First-principles data

HSE06 gives the (Y_Hf–Liᵢ) defect complex in monoclinic hafnium oxide [P2₁/c, monoclinic] (charge +1, spin 1/2, about C1 symmetry, nucleus: Y with 7 O at 2.16 to 2.35 Å, part of the defect, 2.28 Å from the atom with the most spin) (remark: a lower, rearranged state exists; the isotropic part lacks core polarization) an isotropic HFCC of ⁸⁹Y of 3.75 MHz and a ⁸⁹Y dipolar hyperfine coupling constant T (A∥ = A_iso + 2T) of -0.29 MHz.
DD-PBE0 on HSE06 geometries gives the Y_Sn defect in rutile tin dioxide (charge +1, spin 1, about C2v symmetry, nucleus: Y with 6 O at 2.12 to 2.40 Å, part of the defect, 2.4 Å from the atom with the most spin) (remark: the isotropic part lacks core polarization) an isotropic HFCC of ⁸⁹Y of 4.38 MHz and a ⁸⁹Y dipolar hyperfine coupling constant T (A∥ = A_iso + 2T) of -0.02 MHz.
PBEsol on HSE06 geometries predicts that the (Ge_La–Y_La) defect complex in hexagonal lanthanum oxide [P3̄m1, trigonal] (charge 0, spin 1/2, about Cs symmetry, nucleus: Y with 7 O at 2.24 to 2.55 Å, part of the defect, 3.41 Å from the atom with the most spin) (remark: this charge is never the stable one; the isotropic part lacks core polarization) has an isotropic HFCC of ⁸⁹Y of -3.11 MHz and a ⁸⁹Y dipolar hyperfine coupling constant T (A∥ = A_iso + 2T) of -0.10 MHz.
DD-PBE0 on HSE06 geometries predicts that the Si_Y defect in cubic yttrium oxide (charge 0, spin 1/2, on the Y site with 6 O at a mean 2.28 Å, about C1 symmetry, nucleus: Y with 6 O at 2.22 to 2.75 Å, 3.9 Å from the atom with the most spin) (remark: hardly checked against measurements for such a metal; this charge is never the stable one; the orbital term is left out, and may be large; the isotropic part lacks core polarization) has an isotropic HFCC of ⁸⁹Y of -68.2 MHz and a ⁸⁹Y dipolar hyperfine coupling constant T (A∥ = A_iso + 2T) of -5.28 MHz.
r2SCAN on HSE06 geometries predicts that N on O's site next to Y on Zr's site in monoclinic ZrO2 [P21/c] (charge +3, spin 1/2, on the O site with 3 Zr at a mean 2.09 Å, about C1 symmetry, nucleus: Y with 6 O at 2.16 to 2.35 Å, part of the defect, 3.63 Å from the atom with the most spin) (remark: the isotropic part lacks core polarization) has an isotropic HFCC of ⁸⁹Y of -0.32 MHz and a ⁸⁹Y dipolar hyperfine coupling constant T (A∥ = A_iso + 2T) of -0.13 MHz.